First-principles data

VLi2KO4 (I-42m)
functional: SevenNet-l3i5 (machine-learned potential)
mean atomic volume: 13.2 Å3/atom

Bi3Cs3Se5S (Cm)
functional: PET-OMAD-S (machine-learned potential)
polycrystalline transverse sound velocity: 1.670 km s⁻¹
θD from elastic constants: 173.6 K

MgHg2Zn2O5 (R3m)
functional: HLE17
mh* (harmonic average over directions): 0.725 m0

ordered Si1.5Ge1.5N4 (Cc)
functional: GAM
⟨ε∞⟩: 4.462
orientationally averaged refractive index in the long-wavelength limit: 2.112

ZnSnS2 (C2)
functional: B1WC
calculated bandgap energy: 1.16 eV

HfSn3S6Se2 (C2/m)
functional: PET-OMat-S (machine-learned potential)
mean atomic volume: 25.0 Å3/atom

Hf2Mo2CN2 (Imm2)
functional: r2SCAN
calculated bandgap energy: 0.00 eV

LiSbTe2 (P4mm)
functional: PBEsol
calculated bandgap energy: 0.00 eV